| formula | case | theory | remark | result |
|---|---|---|---|---|
| low-density amorphous InGaZnO4 (5.24 g/cm³) | O atom (bonded to 2 In and 1 Zn; 3.95 Å from the defect) at an O vacancy holding two H (charge +2; as one H on metal and a hydroxyl; the missing O was bonded to 2 Ga and 1 Zn; nearest metals Ga at 1.7 Å, Ga at 1.9 Å, In at 4.0 Å, Ga at 4.0 Å and Zn at 4.2 Å) | HSE06 on r2SCAN geometries | such values missed their lab check; a learned potential made the glass | ¹⁷O quadrupole coupling constant (C_Q) 5.67 MHz |
| In-Ga-Zn oxide (amorphous, 1:1:4 metal atomic ratio) | O atom (bonded to 1 Ga and 2 Zn; 2.87 Å from the defect) at interstitial H (charge -1; as H on metal; nearest metals Ga at 1.5 Å, Ga at 2.3 Å, Zn at 2.5 Å, Zn at 3.0 Å and Ga at 3.1 Å) | HSE06 on r2SCAN geometries | such values missed their lab check; a learned potential made the glass; usually not the lowest form at this charge | ¹⁷O quadrupole coupling constant (C_Q) 3.76 MHz |
| In-Ga-Zn oxide (amorphous, 4:1:1 metal atomic ratio) | O atom (bonded to 3 In and 1 Ga; 3.53 Å from the defect) at interstitial H (charge -1; as a hydroxyl; nearest metals Zn at 2.5 Å, In at 2.8 Å, In at 2.8 Å, Ga at 3.0 Å and Ga at 3.1 Å) | HSE06 on r2SCAN geometries | such values missed their lab check; a learned potential made the glass; it may ionize in a larger cell; metals trap two of the electrons, and in HSE06 such forms are almost never as stable as charge +1 | ¹⁷O quadrupole coupling constant (C_Q) -2.34 MHz |
| In-Ga-Zn oxide (amorphous, 5:1:3 metal atomic ratio) | O atom (bonded to 1 In, 1 Ga and 1 Zn; 3.36 Å from the defect) at an O vacancy (charge 0; the missing O was bonded to 2 In, 1 Ga and 1 Zn; nearest metals Ga at 1.8 Å, In at 2.1 Å, In at 2.1 Å, Zn at 2.5 Å and Ga at 3.5 Å) | HSE06 on r2SCAN geometries | such values missed their lab check; a learned potential made the glass | ¹⁷O quadrupole coupling constant (C_Q) 5.30 MHz |
| amorphous In-Zn oxide (In:Zn = 5:1) | O atom (bonded to 2 In and 2 Zn; 3.10 Å from the defect) at interstitial H (charge -1; as a hydroxyl; nearest metals Zn at 2.1 Å, In at 2.5 Å, In at 2.5 Å, In at 2.6 Å and In at 3.2 Å) | LAK on r2SCAN geometries | such values missed their lab check; a learned potential made the glass; it may ionize in a larger cell; metals trap two of the electrons, and in HSE06 such forms are almost never as stable as charge +1 | ¹⁷O quadrupole coupling constant (C_Q) -2.13 MHz |
| amorphous In-Ga oxide (In:Ga = 1:1) | O atom (bonded to 1 In and 2 Ga; 3.75 Å from the defect) at interstitial H (charge -1; as a hydroxyl; nearest metals Ga at 2.3 Å, In at 2.5 Å, In at 2.8 Å, In at 3.1 Å and In at 3.4 Å) | r²SCAN | such values missed their lab check; a learned potential made the glass; metals trap two of the electrons, and in HSE06 such forms are almost never as stable as charge +1; includes a lasting rearrangement of the glass | ¹⁷O quadrupole coupling constant (C_Q) 4.59 MHz; asymmetry parameter of the nuclear quadrupole interaction 0.59 |
| amorphous In-Zn oxide (In:Zn = 1:3) | O atom (bonded to 4 Zn at 1.86 to 2.08 Å), defect-free, quenched sample 1 | LAK on r2SCAN geometries | such values missed their lab check; a learned potential made the glass | ¹⁷O quadrupole coupling constant (C_Q) 2.60 MHz |
| Ga2O3 with an amorphous structure | O atom (bonded to 2 Ga; to 3 Ga without the defect; 2.88 Å from the defect) at an O vacancy holding one H (charge -1; as H on metal; the missing O was bonded to 3 Ga; nearest metals Ga at 1.6 Å, Ga at 1.9 Å, Ga at 2.4 Å, Ga at 3.2 Å and Ga at 3.5 Å) | r²SCAN | such values missed their lab check; a learned potential made the glass; metals trap two of the electrons, and in HSE06 such forms are almost never as stable as charge +1 | ¹⁷O quadrupole coupling constant (C_Q) 5.73 MHz; asymmetry parameter of the nuclear quadrupole interaction 0.54 |
| In-Ga-Zn oxide (amorphous, 5:1:6 metal atomic ratio) | O atom (bonded to 1 In and 3 Zn; 3.63 Å from the defect) at an O vacancy (charge +2; the missing O was bonded to 2 In and 2 Zn; nearest metals In at 2.5 Å, Zn at 2.6 Å, Zn at 2.6 Å, Zn at 2.6 Å and In at 2.7 Å) | HSE06 on r2SCAN geometries | such values missed their lab check; a learned potential made the glass | ¹⁷O quadrupole coupling constant (C_Q) -3.14 MHz |
| In-Ga-Zn oxide (amorphous, 2:2:1 metal atomic ratio) | O atom (bonded to 1 In and 3 Ga at 1.86 to 2.29 Å), defect-free, quenched sample 1 | r2SCAN with semicore states | such values missed their lab check; a learned potential made the glass | ¹⁷O quadrupole coupling constant (C_Q) -1.74 MHz |
| In-Ga-Zn oxide (amorphous, 4:2:3 metal atomic ratio) | O atom (bonded to 4 In; 3.18 Å from the defect) at an O vacancy (charge 0; the missing O was bonded to 2 In, 1 Ga and 1 Zn; nearest metals In at 1.7 Å, Zn at 1.9 Å, In at 2.5 Å, Ga at 2.6 Å and Zn at 3.5 Å) | r²SCAN | such values missed their lab check; a learned potential made the glass; it may ionize in a larger cell | ¹⁷O quadrupole coupling constant (C_Q) 1.43 MHz; asymmetry parameter of the nuclear quadrupole interaction 0.72 |
| In-Ga-Zn oxide (amorphous, 3:1:1 metal atomic ratio) | O atom (bonded to 2 In, 1 Ga and 1 Zn at 1.87 to 2.33 Å), defect-free, quenched sample 1 | r²SCAN | such values missed their lab check; a learned potential made the glass | ¹⁷O quadrupole coupling constant (C_Q) 4.05 MHz; asymmetry parameter of the nuclear quadrupole interaction 0.50 |